Calculated properties

r²SCAN run on indium gallium oxide (amorphous, 1 In per 5 Ga), O atom (bonded to 1 In and 2 Ga; 3.77 Å from the defect) at interstitial H (charge -1; as a hydroxyl; nearest metals Ga at 2.4 Å, Ga at 2.7 Å, In at 2.7 Å, Ga at 2.8 Å and In at 3.2 Å) (remark: such values missed their lab check; a learned potential made the glass; it may ionize in a larger cell; metals trap two of the electrons, and in HSE06 such forms are almost never as stable as charge +1) finished: quadrupole coupling C_Q of ¹⁷O = 3.86 MHz, field-gradient asymmetry η = 0.31
DD-r2SCAN run on alpha-quartz SiO2 [P3221], defect pair of C substituting for Si and Mg substituting for Si, lowest-energy configuration for each charge state (remark: depends on the cell's size; not checked against measurements) finished: pressure coefficient of the transition level's height above the valence band (0/-1) = 110 meV/GPa, pressure coefficient of the transition level's depth below the conduction band (0/-1) = 19 meV/GPa
CCSD(T)//ωB97X-D3(BJ) run on gas-phase addition of HCOOH to MoO2Br2 to form MoO(HCOO)(OH)Br2 (remark: not checked against measurements) finished: reaction enthalpy at 298 K = 15.1 kJ/mol
r²SCAN run on 4H-SiC [P63mc], Si on C's site next to Ti on Si's site, 4H polytype, charge 0, C3v symmetry, atom: the defect's Si, with 3 Si and 1 Ti as neighbours finished: single-atom (Einstein) wavenumber (stiffest axis, with all other atoms held) = 475 cm-1, single-atom (Einstein) wavenumber (middle axis, with all other atoms held) = 473 cm-1, single-atom (Einstein) wavenumber (softest axis, with all other atoms held) = 471 cm-1
r2SCAN ΔSCF on r2SCAN+rVV10 geometries run on fully NH-covered TiN(111), with NH on the N sites that continue the bulk lattice, surface N atom (bonded to 3 Ti, and to W of the adsorbate; 0.3 Å above the adsorbate-free surface's top heavy atom) beside the adsorbed product of the step N-H* + WF6 → N-WF5* + HF, adsorbed at an areal density of 1.08/nm² (remark: its lab check passed, but had no case like this; an idealized termination; the product may have lower forms) finished: core-level N 1s binding energy (from the Fermi level, calibrated to one measured line) = 396.74 eV, core-level N 1s binding-energy shift (relative to the substrate's own line) = -0.48 eV, initial-state part of the N 1s shift (relative to the substrate's own line) = -0.53 eV, final-state (screening) part of the N 1s shift (relative to the substrate's own line) = 0.05 eV
r2SCAN ΔSCF on HSE06 geometries run on GaN with SiO2 films on its polar faces, Ga atom (bonded to 2 N at 1.89 to 1.95 Å and 2 O at 1.98 to 2.00 Å; bonded to the added O; 0.8 Å into the GaN from the interface at the Ga face (0001) of GaN) at an N vacancy with added O (charge +1; 1.3 Å into the GaN from the interface at the Ga face (0001) of GaN) in a stack (remark: atoms' shifts narrowly missed their lab check; one small model of the interface) finished: core-level Ga 2p binding-energy shift (relative to the same atom without the defect) = 0.92 eV
PBEsol run on Ta [Im-3m], Re-vacancy complex, lowest-energy state along the hop path (remark: this method missed its lab check) finished: lowest principal value of the elastic dipole (positive if it expands the crystal) = -15.4 eV, middle principal value of the elastic dipole (positive if it expands the crystal) = -14.8 eV, highest principal value of the elastic dipole (positive if it expands the crystal) = -14.8 eV
HSE06 on r2SCAN geometries run on reduced-density amorphous InGaZnO4 (ρ = 5.53 g cm⁻³), O atom (bonded to 1 Ga and 3 Zn; 3.85 Å from the defect) at two interstitial H from a split H2 (charge 0; as one H on metal and a hydroxyl; the metals nearest to either H are Zn at 1.7 Å, Zn at 1.7 Å, Zn at 2.3 Å, Ga at 2.4 Å and Ga at 2.6 Å) (remark: such values missed their lab check; a learned potential made the glass) finished: quadrupole coupling C_Q of ¹⁷O = 2.20 MHz
r²SCAN run on InP [F-43m], ordered alloy with Cd on 1 of 8 In sites, neutral In7CdP8 cell of symmetry F-43m, in tension along [111], other stresses relaxed finished: volume change (at 15% tensile strain) = 8.9 %, volume change (at 17.5% tensile strain) = 11.2 %, volume change (at 18.8% tensile strain) = 12.4 %, volume change (at 20% tensile strain) = 14.3 %
r2SCAN+rVV10 run on bare Ir(111) surface, band of the antisymmetric C-H stretch of CH3 bonded to Al (2 modes per cell) at the reacting site before the step Cl* + AlMe2* → AlMe2Cl (earlier: AlMe2Cl monomer dissociates at its bond to Cl), computational cell 1.0 nm² in area (remark: such values missed their lab check in r2SCAN+rVV10) finished: harmonic wavenumber (intensity-weighted mean) = 3098 cm-1, anharmonic wavenumber (Morse estimate) = 2971 cm-1, harmonic wavenumber with D in place of H = 2291 cm-1
r²SCAN run on O vacancy with added N near the interface of orthorhombic Hf0.5Zr0.5O2(100) on amorphous Al2O3, 0.0 Å deep in a-Al2O3, measured from interface 1 (remark: one site in one model; one charge is only metastable; the glass itself may hold the carrier; includes a wider rearrangement of the stack; its depth differs with its charge; the same calculation in HSE06 missed its lab check) finished: transition level above valence band of orthorhombic Hf0.5Zr0.5O2 (+5/+4) = 0.29 eV
rev-vdW-DF2 run on bare Ru(0001), band of the Ru-O stretch of O bonded to Mo and Ru (mixed with the Mo-Cl stretch of Cl bonded to Mo; the higher in wavenumber of 2 such; one mode per cell) at the reacting site after the step MoO2Cl2 → MoO2Cl* + Cl*, 1.0 nm² cell (remark: such values missed their lab check in r2SCAN+rVV10; the product may have lower forms) finished: harmonic wavenumber = 418 cm-1
r²SCAN run on cubic diamond (C), Si-vacancy complex, overall spin moment 1 μB when the defect charge is +1, 2 μB when it is 0 (remark: one charge would lose its carrier to a band; such energies were too low in their lab check) finished: vertical emission energy if radiative (electron capture at charge +1) = 4.35 eV
collision-limit rate theory on CCSD(T)//ωB97X-D3(BJ) run on exchange reaction CoCl2(g) + AlH(CH3)2(g) → CoHCl(g) + Al(CH3)2Cl(g) (remark: not checked against measurements; no saddle was found, and the real rate may be far lower; one step's saddle wasn't found in DFT; the pair may be trapped as a complex) finished: log10 of an upper bound on the rate constant in cm³ molecule⁻¹ s⁻¹ (100 °C, high-pressure limit) = -9.5, log10 of an upper bound on the rate constant in cm³ molecule⁻¹ s⁻¹ (200 °C, high-pressure limit) = -9.4, log10 of an upper bound on the rate constant in cm³ molecule⁻¹ s⁻¹ (300 °C, high-pressure limit) = -9.4, log10 of an upper bound on the rate constant in cm³ molecule⁻¹ s⁻¹ (400 °C, high-pressure limit) = -9.3
HSE06 run on HfZrO4 [Pc], Y on Hf's site next to Y on Zr's site, polar orthorhombic phase, Hf and Zr in alternate (001) planes, charge -1, spin 1/2, about C1 symmetry, nucleus: Hf with 7 O at 2.05 to 2.21 Å, 2.16 Å from the atom with the most spin (remark: this charge is never the stable one; the isotropic part lacks core polarization) finished: principal ¹⁷⁷Hf hyperfine value (smallest in size) = -19.4 MHz, principal ¹⁷⁷Hf hyperfine value (middle in size) = -20.8 MHz, principal ¹⁷⁷Hf hyperfine value (largest in size) = -22.0 MHz
r2SCAN+rVV10 run on bare Al(111) surface, band of the antisymmetric Al-N stretch of N bonded to two Al and two C (mixed with the skeletal bend at N bonded to two Al and two C; one mode per cell) at the reacting site after the step SiMe3* → SiMe2* + Me* (earlier: SiMe3(NMe2) dissociates at its bond to NMe2), computational cell 1.1 nm² in area (remark: such values missed their lab check in r2SCAN+rVV10; the product may have lower forms) finished: harmonic wavenumber = 482 cm-1, harmonic wavenumber with D in place of H = 443 cm-1
RPBE run on one adsorbed platinum atom at a step with a triangular microfacet (B type) on the (0001) surface of cobalt (remark: the same calculation in r2SCAN+rVV10 missed its lab check on barriers; the adatom is metastable, as it's lower once it enters or rearranges the surface) finished: hopping barrier on the upper terrace = 0.119 eV, hopping barrier along the step's foot = 0.480 eV, barrier for descending the step by a hop, from its upper edge = 0.539 eV, Ehrlich-Schwoebel barrier by a hop (descent saddle less terrace saddle) = 0.325 eV, barrier for descending the step by exchange, from its upper edge = 0.118 eV, Ehrlich-Schwoebel barrier by exchange (descent saddle less terrace saddle) = -0.095 eV
PBEsol on r2SCAN geometries run on reconstructed bare monoclinic HfO2(001) with O then replaced by S at 0.9 per nm², recoil ejection of HfS from the surface, collective kick of the HfS unit (shared ligands in) along the surface normal, outward, 5 Hf–O and 2 S–Hf bonds to the surface, Hf at −0.88 Å relative to the highest atom, 1.06 nm² cell, 0 K (remark: not checked against measurements) finished: frozen-atom removal energy (to take neutral HfS far away with every atom frozen) = 23.02 eV
r²SCAN run on HfSiO4 [I41/amd], defect pair of N substituting for O and Y substituting for Hf, lowest-energy configuration for each charge state (remark: the pair may not be bound; not checked against measurements) finished: lowest principal value of the elastic dipole (positive if it expands the crystal) (charge -2, Fermi level at the valence band top) = 17.8 eV, middle principal value of the elastic dipole (positive if it expands the crystal) (charge -2, Fermi level at the valence band top) = 18.1 eV, highest principal value of the elastic dipole (positive if it expands the crystal) (charge -2, Fermi level at the valence band top) = 23.2 eV
r2SCAN+rVV10 run on short-circuited W(110)/Pca2_1-Hf0.5Zr0.5O2(001)/W(110) heterostructure, 8 cation planes thick, ordered alloy, bcc W strained to fit the film, abrupt single-domain model, polarization counted from cubic fluorite, with Nb in place of the metal of the electrode's first plane at its top interface, polarized toward the top interface, at the interface that the polarization points away from (remark: not checked against measurements) finished: areal density of contacts from the film's O to the electrode's W = 18.9 per nm², shortest length of contacts from the film's O to the electrode's W = 2.07 Å, mean length of contacts from the film's O to the electrode's W = 2.18 Å, areal density of contacts from the film's Zr to the electrode's W = 13.9 per nm², shortest length of contacts from the film's Zr to the electrode's W = 2.93 Å, mean length of contacts from the film's Zr to the electrode's W = 3.40 Å
r²SCAN run on a Si dangling bond (backed by three C) near the interface of SiO2 on the polar faces of 4H-SiC, 0.8 Å into the 4H-SiC from interface 1, the Si face, (0001), of 4H-SiC against SiO2, total charge 0, reaction: Si-H + H′2 → Si-H′ + HH′ (remark: one path at one site in one model; an end point may not be fully relaxed; the reactants have a lower arrangement; the same calculation in HSE06 missed its lab check) finished: forward barrier = 2.65 eV
B3LYP-D4/C-PCM run on intermediate of OH⁻-mediated Si-O bond cleavage in Si(CH3)F2-OSiH3, a cluster model of low-k organosilicate glass, in aqueous solution, 3 further explicit waters, etchant at 1 mol/L, associative path; at this point: adduct finished: Si-O distance (bond to the leaving group) = 1.678 Å
HSE06 run on zinc-blende AlAs [F-43m], Al-on-As antisite, overall spin moment 1 μB when the defect charge is -1, 0 μB when it is -2 (remark: such values missed their lab check) finished: relaxation energy (charge -1, from the geometry of charge -2) = 0.27 eV, Huang Rhys factor (charge -1, from the geometry of charge -2) = 14, effective phonon energy (charge -1, along the -1/-2 configuration coordinate) = 18 meV, relaxation energy (charge -2, from the geometry of charge -1) = 0.28 eV, Huang Rhys factor (charge -2, from the geometry of charge -1) = 15, effective phonon energy (charge -2, along the -1/-2 configuration coordinate) = 17 meV
HSE06-D3(BJ)//r2SCAN+rVV10 with a CCSD(T) cluster correction run on H-terminated Si(100)-(2×1) (one H per dimer atom), etch step (*Si)2(*SiH)Si• + SF4(g) → (*Si)2(*SiH)SiF + SF3(g) (the dangling bond taking F from SF4), simulation box with 1.18 nm² in-plane area (remark: not checked against measurements; its electronic state is in doubt) finished: reaction energy (from the separated reactants to the adsorbed products, before desorption) = -1.71 eV